Calculated properties

bare CoSi$_{2}$(111) slab whose topmost trilayer is Si–Co–Si, surface Si atom (bonded to 3 Co and 3 Si, and to C of the adsorbate; level with the adsorbate-free surface's top heavy atom) beside reacted AlMe2Cl (split into CH3AlCl (on Co and Si) and CH3 (on Si)), coverage 0.91 per nm² / r2SCAN+rVV10 (remark: other products may be lower) / shortest Si-Co bond distance 2.32 angstrom / d$_{max}$(Si–Co) 2.33 angstrom / minimum bond distance r$_{min}$(Si–Si) 2.57 angstrom / longest Si-Si bond distance 2.59 angstrom / distance from surface Si to the bonded C atom of the adsorbate 1.89 angstrom